formula; symmetry; functional; heat of formation [eV atom⁻¹]
Y3IrSi2; Pnma; r2SCAN meta-GGA; -0.93
SrLa5Mg4; P4/mmm; r2SCAN meta-GGA; -0.07
Hf4NiCuAs2; Pm; r2SCAN meta-GGA; -0.78
Rb7O2I3; Cmmm; r2SCAN+rVV10; -1.45
Cu5ZnP; P4/mmm; r2SCAN meta-GGA; -0.06
InSn3Se4; P4/mmm; r2SCAN+rVV10; -0.46
MnTiN2; I41/amd; r2SCAN meta-GGA; -1.24
Ba4P2O; I4mm; r2SCAN+rVV10; -1.71
CoRuRh4; Pmmm; r2SCAN meta-GGA; 0.05
Na2Ca3PaTe6; C2/m; r2SCAN+rVV10; -1.54
MgAg2Cd; Fm-3m; r2SCAN meta-GGA; -0.15
Ba8PtAu2In; P2/m; r2SCAN meta-GGA; -0.52
K2PbNpO6; Fm-3m; r2SCAN meta-GGA; -2.19
Rb3KAu2As2; Pm; r2SCAN+rVV10; -0.59
CoRhIr2; Cm; r2SCAN meta-GGA; 0.01
MgIn5; P-6m2; r2SCAN meta-GGA; -0.01
SrNiZr2N4; Cmcm; r2SCAN meta-GGA; -1.31
Li2UPu3S6; C2/m; r2SCAN meta-GGA; -1.93
Na5CeO5; C2/m; r2SCAN meta-GGA; -2.01
HfAgGa; P-6m2; r2SCAN meta-GGA; -0.26
Zr2TiNi2Pd2As4; Pm; r2SCAN meta-GGA; -0.84
C4H6CuN8; P21/c; r2SCAN+rVV10; 0.04
NaHf2VF11; C2/m; r2SCAN+U; -3.76
NiRh14Zn; Amm2; r2SCAN meta-GGA; -0.01